Compound	Space group	Functional	Result
Lu₂SiSe	R3̄m, No. 166	PBEsol	elastic constant C13 52.15 GPa; elastic constant C33 128.4 GPa; elastic constant C44 69.28 GPa; Poisson's ratio (Hill average) 0.247; longitudinal speed of sound in a polycrystal 3.957 km/s; transverse speed of sound in a polycrystal 2.295 km/s
Sc₂ZrIn	P4/mmm, No. 123	r2SCAN	elastic constant C13 65.50 GPa; elastic constant C33 91.96 GPa; elastic constant C44 78.58 GPa; Poisson's ratio (Hill average) 0.251; longitudinal speed of sound in a polycrystal 5.058 km/s; transverse speed of sound in a polycrystal 2.918 km/s
CaB₂Se₄	I4/m, No. 87	PBEsol	elastic constant C13 3.94 GPa; elastic constant C33 111.5 GPa; elastic constant C44 3.43 GPa; Poisson's ratio (Hill average) 0.311
ZnCdTe2	P-4m2	PBEsol	elastic constant C13 38.23 GPa; elastic constant C33 62.03 GPa; elastic constant C44 23.93 GPa; Poisson's ratio (Hill average) 0.326; longitudinal speed of sound in a polycrystal 3.468 km/s; transverse speed of sound in a polycrystal 1.763 km/s